dimerized Ge(100)-(2×1), θ(H) = 1 ML, one H on every dimer atom, reaction Ge-H* + TiCl4 → Ge-Cl* + TiHCl3 (ligand's swap with surface hydrogen), 1.28 nm² cell / transition-state theory on HSE06-D3(BJ)//r2SCAN+rVV10 with a ωB97M-V cluster correction (remark: not checked against measurements; the products lie above the transition state) / log10 of the rate of crossing the barrier in s⁻¹ (from the gas at 1 Torr, per free site, 100 °C) -7.0 / log10 of the rate of crossing the barrier in s⁻¹ (from the gas at 1 Torr, per free site, 200 °C) -5.2 / log10 of the rate of crossing the barrier in s⁻¹ (from the gas at 1 Torr, per free site, 300 °C) -4.1 / log10 of the rate of crossing the barrier in s⁻¹ (from the gas at 1 Torr, per free site, 400 °C) -3.2 / log10 of the rate constant of crossing the barrier in s⁻¹ (from the adsorbed state, 100 °C) -3.1 / log10 of the rate constant of crossing the barrier in s⁻¹ (from the adsorbed state, 200 °C) 0.1